Formula  Symmetry  Theory  Remark  Result
HfSn(BO₃)₂  R3̄, No. 148  DFT (r2SCAN)  has imaginary modes  minimum phonon frequency (negative if imaginary) -68 cm⁻¹; phonon cut-off frequency ν_max 1364 cm⁻¹; highest long-wavelength LO phonon frequency ωLO 1364 cm⁻¹
PbTa₂V₂O₁₁ (lead tantalum vanadium oxide)  R3̄m, No. 166  DFT (r2SCAN)  has imaginary modes  minimum phonon frequency (negative if imaginary) -60 cm⁻¹; phonon cut-off frequency ν_max 1056 cm⁻¹; highest long-wavelength LO phonon frequency ωLO 1055 cm⁻¹
SrTiO3  R-3c  DFT (r2SCAN)  has imaginary modes  minimum phonon frequency (negative if imaginary) -91 cm⁻¹; phonon cut-off frequency ν_max 836 cm⁻¹
Ga₂GeTe₄  I4̄, No. 82  r2SCAN+rVV10  has imaginary modes  minimum phonon frequency (negative if imaginary) -49 cm⁻¹; phonon cut-off frequency ν_max 217 cm⁻¹; highest long-wavelength LO phonon frequency ωLO 215 cm⁻¹
zinc zirconate (ZnZrO₃)  R3̄c, No. 167  DFT (r2SCAN)  has imaginary modes  minimum phonon frequency (negative if imaginary) -44 cm⁻¹; phonon cut-off frequency ν_max 730 cm⁻¹
ordered Ca₃Sb₀.₅As₁.₅  Cmc2₁, No. 36  r2SCAN+rVV10  has imaginary modes  minimum phonon frequency (negative if imaginary) -58 cm⁻¹; phonon cut-off frequency ν_max 261 cm⁻¹; highest long-wavelength LO phonon frequency ωLO 260 cm⁻¹
Cu₈O₈(NO₃)  Fmm2, No. 42  DFT (r2SCAN)  has imaginary modes  minimum phonon frequency (negative if imaginary) -40 cm⁻¹
Sr₂GdCu₂NbO₈  I4/mcm, No. 140  DFT (r2SCAN)  has imaginary modes  minimum phonon frequency (negative if imaginary) -81 cm⁻¹; phonon cut-off frequency ν_max 857 cm⁻¹